Calculations on a hydrogen interstitial complexed with a nitrogen interstitial in monoclinic HfO2 with DFT-HSE06 (remark: H_i–N_i can rearrange into a lower defect; N_i can rearrange into a lower defect) yield a binding energy (positive if they attract) (H_i(+1) + N_i(+3) → H_i–N_i(+4)) of -0.34 eV, a binding energy (positive if they attract) (H_i(+1) + N_i(+2) → H_i–N_i(+3)) of -0.14 eV, a binding energy (positive if they attract) (H_i(+1) + N_i(+1) → H_i–N_i(+2)) of 0.07 eV and a binding energy (positive if they attract) (H_i(+1) + N_i(-1) → H_i–N_i(0)) of 1.00 eV.

With r2SCAN with HSE06 band edges, we obtain for a titanium interstitial in Si2(CN2)N2 (Aea2) a transition level above valence band (+3/+2) of 0.61 eV, a transition level below conduction band (+3/+2) of 5.16 eV, a transition level above valence band (+2/+1) of 2.03 eV, a transition level below conduction band (+2/+1) of 3.74 eV, a transition level above valence band (+1/0) of 2.68 eV and a transition level below conduction band (+1/0) of 3.09 eV.

With r2SCAN with HSE06 band edges, we obtain for F on O's site in rhombohedral BiAlO3 (R3c) (remark: further charges may be stable) a unpaired electrons (charge +1) of 0.00 and a unpaired electrons (charge 0) of 1.

With DFT-HSE06, we obtain for an oxygen-site vacancy in Na8Ga2O7 (sodium gallium oxide) (P21/c) (site 4e at 0.04 0.65 0.61) (remark: further charges may be stable) a transition level above valence band (+2/+1) of 2.10 eV, a transition level below conduction band (+2/+1) of 1.88 eV, a transition level above valence band (+1/0) of 2.61 eV and a transition level below conduction band (+1/0) of 1.37 eV.

With DFT-r2SCAN, we obtain for the (101) surface of CaPdAgGe2 (I-4m2) (ending in Ca over Pd) a work function of 2.6 eV.

With DFT-r2SCAN, we obtain for the (001) surface of Ca3SnS4 (P4/mmm) (ending in CaS over CaS and CaS and, on the other side, ending in SnS over CaS) a mean surface energy of 0.32 J/m² and a mean tensile surface stress averaged over directions of 0.9 N/m.

Calculations on a (100)-oriented surface of aeschynite-type YCrWO6 (terminated by half a plane of O, with half a plane of O, WO, Cr, O, Y, 2 O, 2 O, Y, O, Cr, WO, 2 O, 2 O and WO beneath, from the bulk band edges) with DFT-HSE06 yield an ionization energy of 8.4 eV.

Calculations on barium monoferrite (BaFe2S4) (I4/m) with DFT-r2SCAN yield an energy of formation of -1.2 eV/atom.

Calculations on europium on the strontium site in Sr2TeF2 (I4/mmm) with r2SCAN with HSE06 band edges yield a transition level above valence band (+1/0) of 0.51 eV and a transition level below conduction band (+1/0) of 2.61 eV.

Calculations on the (20-1) surface of monoclinic GeAs (C2/m) (ending in As over 2 As, from the bulk band edges) with DFT-HSE06 yield an ionization energy of 4.9 eV.

With r2SCAN with HSE06 band edges, we obtain for Si on Mg's site in MgSiAsP (Cc) a zero phonon line (hole capture at charge +1) of 1.22 eV, a relaxation energy (hole capture at charge +1) of 0.37 eV, a mean phonon energy (hole capture at charge +1) of 31 meV, a lower bound on the Huang Rhys factor (hole capture at charge +1) of 11.9, a classical barrier to nonradiative capture (hole capture at charge +1) of 0.49 eV and an emission peak if radiative (hole capture at charge +1) of 0.85 eV.

With DFT-r2SCAN, we obtain for a (11-1)-oriented surface of β-Cu2V2O7 (CuO3-terminated, with CuO beneath) a moment within spheres of topmost atoms (Cu) of 0.59 μB.

With DFT-r2SCAN, we obtain for a self-trapped electron polaron in Ru3Al2Si3 (ruthenium aluminum silicide) (P-1) (remark: no self-trapped carrier was found) a trapping energy of 0.00 eV.

Calculations on a (001)-oriented surface of intermetallic CaCuIn2 (Cmcm) (terminated by half a plane of In, with In beneath) with DFT-r2SCAN yield a work function of 4.3 eV.

Calculations on NiV2Se4S2 (C2/m) with r2SCAN+rVV10 yield a layer thickness between outermost nuclei of 3.29 Å, a layer spacing in the crystal of 5.96 Å and a shortest contact between layers of 3.52 Å.

Calculations on a neutral bismuth-site vacancy in Ca4Bi2O (calcium bismuth oxide) (I4/mmm) (Bi-rich) with r2SCAN+rVV10 yield a unrelaxed formation energy of 4.22 eV.